Calculated properties

gaseous VI3⁻, quartet, anion of: vanadium triiodide by ωB97X-D3(BJ) → V-I distance (center to ligand) 2.633 Å, I-V-I angle 118 degrees